ωB97M-V//r2SCAN+rVV10 run on amorphous HfO2 with 6.7 F per nm², reaction [C4H9S]* + Ru(tmm)(CO)3 → [C4H9S]Ru(tmm)(CO)2* + CO (Ru(tmm)(CO)3 = tricarbonyl(trimethylenemethane)ruthenium) at a full inhibitor layer of butanethiol (bound by BuSH + F* → C4H9S* + HF; 4.2 per nm²), 1.19 nm² cell (remark: not checked against measurements; one patch of a glass that a learned potential made; the slab has a lower form) finished: ΔE, separated reactants → adsorbed products = 0.90 eV, ΔE_rxn (separated reactants → separated products) = 1.09 eV
r2SCAN+rVV10 run on bare TiN(100), reaction [C4H9S]* + AlHMe2 → Me* + [C4H9S]AlHMe (AlHMe2 = hydridodimethylaluminium) at a full inhibitor layer of butanethiol (bound by BuSH → C4H9S* + ½ H2; 5.6 per nm²), 1.78 nm² cell (remark: other bonds change too; the reference layer relaxed to a lower form) finished: Bader charge of the reacting Ti atom at the transition state = 1.89 e, Bader charge of the reacting S atom at the transition state = -0.68 e, Bader charge of the reacting Al atom at the transition state = 2.35 e, Bader charge of the reacting C atom at the transition state = -0.73 e
r2SCAN+rVV10 run on amorphous SiO2 with 4.1 OH per nm², H2 adsorbed on a full inhibitor layer of dichlorodimethylsilane (bound by SiMe2Cl2 + H* → SiC2H6Cl* + HCl; 2.8 per nm²), 1.45 nm² cell (remark: one patch of a glass that a learned potential made; the slab has a lower form) finished: difference in cell dipole moment, after minus before adsorption (positive if its positive end points outward) = 0.01 e Å, adsorption-energy ZPE correction = 0.05 eV, harmonic-limit adsorption entropy at 250 °C, 1 bar = -70 J/(mol K)
transition-state theory on rev-vdW-DF2//r2SCAN+rVV10 run on clean tungsten (110) surface, dicarbonyl(methylcyclopentadienyl)(nitrosyl)molybdenum adsorbed on a full inhibitor layer of aniline (bound by aniline → C6H6N* + ½ H2; 2.7 per nm²), less one molecule per cell,, surface cell area 1.48 nm² (remark: not checked against measurements; with estimated vibrations) finished: lg(k_des/s⁻¹), molecular desorption, T = 150 °C = 11.0
transition-state theory on ωB97M-V//r2SCAN+rVV10 run on amorphous Si3N4 with 4.3 NH2 and 4.3 NH per nm², reaction N-H* + Ru(EtCp)(NC4H4) → N-Ru(NC4H4)* + EtCpH (Ru(EtCp)(NC4H4) = (ethylcyclopentadienyl)(pyrrolyl)ruthenium), 1.16 nm² cell, gas at 10 Pa (remark: r2SCAN+rVV10 missed its lab check on sticking probabilities; its edge-sharing tetrahedra may be unusually reactive; one patch of a glass that a learned potential made; the slab has a lower form) finished: log10 of the rate constant from the adsorbed state in s⁻¹ at 250 °C = -10.0
rev-vdW-DF2//r2SCAN+rVV10 run on bare Ru(0001), reaction [C5H14NSi]* + Cu(hfac)2 → hfac* + [C5H14NSi]Cu(hfac)* (Cu(hfac)2 = bis(hexafluoroacetylacetonato)copper) at a full inhibitor layer of (dimethylamino)trimethylsilane (bound by SiMe3(NMe2) → SiC5H14N* + ½ H2; 1.9 per nm²), 1.57 nm² cell (remark: not checked against measurements; from a constrained structure, not a true saddle) finished: apparent activation energy relative to the separated reactants = -0.09 eV
transition-state theory on rev-vdW-DF2//r2SCAN+rVV10 run on clean NiSi(010) (Pnma setting, b the shortest axis), MoO2Cl2 adsorbed, surface cell area 1.13 nm² (remark: not checked against measurements; a structure isn't fully relaxed; includes a rearrangement of the surface; the adsorbed molecule has a nearly broken bond; the slab has a lower form) finished: Arrhenius activation energy of molecular desorption at 250 °C = 3.01 eV, lg(k_des/s⁻¹), molecular desorption, T = 150 °C = -18.0, lg(k_des/s⁻¹), molecular desorption, T = 250 °C = -11.1, lg(k_des/s⁻¹), molecular desorption, T = 350 °C = -6.5, lg(k_des/s⁻¹), molecular desorption, T = 450 °C = -3.2
rev-vdW-DF2//r2SCAN+rVV10 run on amorphous MoO3 with 4.1 OH per nm² (a model of molybdenum's native oxide), carrying the product of Ru(chd)(CO)3 → Ru(chd)(CO)2* + CO, H2 adsorbed, surface cell area 1.46 nm² (remark: not checked against measurements; one patch of a glass that a learned potential made; the precursor's own reaction is doubtful) finished: energy change on adsorption of the intact molecule (negative if bound) = -0.05 eV
transition-state theory on HSE06-D3(BJ)//r2SCAN+rVV10 run on AlN(0001), with NH2 on three in four of the top Al atoms and NH3 on the rest, carrying the product of N-H* + RuCp2 → N-Ru(C5H5)* + CpH, reaction Ru(C5H5)* + H2 → RuH* + CpH, 10 Pa gas pressure, 1.00 nm² cell (remark: not checked against measurements; a structure isn't fully relaxed; an approximate top, which may be no true saddle; the polar slab has an unscreened field; the reference surface relaxed to a lower form; the saddle covers only part of the step) finished: Arrhenius activation energy Ea with the adsorbed state as initial state, T = 250 °C = 1.73 eV, log10 of the rate constant from the adsorbed state in s⁻¹ at 250 °C = -5.9, log10 of the backward rate constant (s⁻¹) at 250 °C = 8.1, lg(rf / s⁻¹) per site, reverse reaction excluded, T = 250 °C = -13.3
transition-state theory on r2SCAN+rVV10 run on a-WO₃ with 4.1 OH/nm² (W native oxide model), reaction MoO2(acac)2 → MoO2(acac)* + acac* (MoO2(acac)2 = bis(acetylacetonato)dioxomolybdenum), 10 Pa gas pressure, 1.46 nm² cell (remark: this method missed its lab check on sticking probabilities; a higher saddle may lie on the way; an approximate top, which may be no true saddle; one patch of a glass that a learned potential made; the product can fall back, so it assumes a further step that takes 1 s; with estimated vibrations) finished: log10(r_net / s⁻¹) per site at 150 °C, competing reactions neglected = 1.3, log10(r_net / s⁻¹) per site at 250 °C, competing reactions neglected = 1.2, log10(r_net / s⁻¹) per site at 350 °C, competing reactions neglected = -1.6, log10(r_net / s⁻¹) per site at 450 °C, competing reactions neglected = -3.8
transition-state theory on rev-vdW-DF2//r2SCAN+rVV10 run on Si(110), with one H on each top Si atom, reaction Si-H* + Ge2H6 → Si-GeH2(GeH3)* + H2, 1.25 nm² cell, gas at 10 Pa (remark: this method missed its lab check on sticking probabilities; a lower path may exist; with estimated vibrations) finished: log10 of the rate constant from the adsorbed state in s⁻¹ at 250 °C = -10.1
optB88-vdW//r2SCAN+rVV10 run on bare Cu(110), MoCl5 adsorbed, 1.08 nm² cell (remark: not checked against measurements) finished: energy change on adsorption of the intact molecule (negative if bound) = -3.86 eV
ωB97M-V//r2SCAN+rVV10 run on amorphous Al₂O₃ with 7.2 OH/nm², bis(acetylacetonato)dioxomolybdenum adsorbed on a full inhibitor layer of acetic acid (bound by AcOH + OH* → C2H3O2* + H2O; 5.4 per nm²), surface cell area 1.11 nm² (remark: not checked against measurements; crowded by its periodic images; one patch of a glass that a learned potential made; the reference layer relaxed to a lower form; the slab has a lower form) finished: energy change on adsorption of the intact molecule (negative if bound) = -1.08 eV